Computed values

formula  space group  case  method  remark  result
TiHfNi2O6  R3, #146  gold at the nickel position (site 1 of 2), site fraction 1/8  DFT-PBEsol  -  total magnetic moment per cell 13 μ_B; highest spin magnetic moment among all atomic sites 1.521 μ_B
3C-SiC  F-43m  (110) surface, 7.7 Å film, hydrogen-capped  DFT-PBE  -  ionization energy 5.13 eV
NaNO2  Imm2  (010) surface, 13.6 Å film  LAK  -  E_vac − E_CBM 4.34 eV
Sb2SeSTe  P2/m, #10  2D form, 3-layer slab  PET-OMat-S+D3(BJ) (machine-learned potential)  -  cleaving energy 0.35 J m⁻²
CSi7  Amm2, #38  -  DFT-PBE  -  D(E) averaged from about 0.4 eV below to about 0.4 eV above E_F 0.111 states/eV per atom
ordered AlP0.2As0.8  I-4, #82  (100) surface plane, 13.4 Å thin film  DFT (LDA)  -  E_vac − E_CBM 4.48 eV
Fe2KAs2  I4/mmm, #139  -  DFT (r2SCAN)  -  D(E) averaged from about 0.4 eV below to about 0.4 eV above E_F 0.634 states/eV per atom; spin polarisation in the vicinity of the Fermi level -25.32 %; highest spin magnetic moment among all atomic sites 1.408 μ_B
Ta2HfGe6  C222, #21  (001) surface plane, 20.5 Å thin film  DFT-PBEsol  -  work function 4.32 eV
Al2YGe2  P-3m1, #164  neutral yttrium vacancy, 30-atom supercell, referenced to the pure elements  DFT (LDA)  doubtful: it includes the strain energy of another functional's geometry  E_f 2.92 eV
Al2GaScN4  Pm, #6  -  DFT (r2SCAN)  -  volume per atom 11.6 Å3/atom
ordered Hf0.5Ti0.5N  P3m1, #156  -  DFT-PBE  -  D(E) averaged from about 0.4 eV below to about 0.4 eV above E_F 0.367 states/eV per atom
M'-TaYO4  -  nitrogen at the oxygen position (3-fold site), 3.12% N doping  PBE0  -  computed E_gap (HOMO-LUMO) 3.331 eV; total magnetic moment per cell 1 μ_B; highest spin magnetic moment among all atomic sites 0.598 μ_B